Computed values

Within r2SCAN, an interstitial C defect in the near-interface region of a SiO2/4H-SiC(11-20) stack (4.7 Å from interface 1 in the amorphous SiO2 layer, with 2 O and 1 Si nearest neighbors at charge +2 versus 1 O and 2 Si at charge -2) (remark: one site in one model; includes a wider rearrangement of the stack; not converged with the cell's size; the same calculation in HSE06 missed its lab check) is found to have an effective U for charge state -1 of 0.98 eV.

a-InGaZnO4:O_i (at a site where it rests at charge 0 as a peroxide ion, with O bonded to Ga at 1.98 Å, Zn at 2.23 Å, In at 2.25 Å, and O bonded to Ga at 1.97 Å, Zn at 2.43 Å) was studied in DD-PBE0 (remark: a learned potential made the glass; not checked against measurements, and a related check on crystals missed; a single hole may be bound too weakly; one site in one model), where its correlation energy U equals -0.26 eV.